First-principles data

## monoclinic HfO2 (space group P21/c), N on O's site next to interstitial Cu, charge +1, spin 1/2, on the O site with 3 Hf at a mean 2.08 Å, about C1 symmetry, nucleus: Hf with 6 O at 2.05 to 2.23 Å and 1 N at 2.14 Å, 2.9 Å from the atom with the most spin
PBEsol on HSE06 geometries results
net spin within the atom's Voronoi cell: -0.002 electrons

## an extra Y atom in amorphous SiBCN with 8% H, charge +1, Fermi level at mid-gap, mean over cells' lowest sites
DD-PBE0 on r2SCAN geometries results
remark: not checked against measurements; the glass is a bond-switching model; the guest binds to a flaw of the glass in some cells; the glass settled further in some cells
solution energy (atomic Y reference): -7.68 eV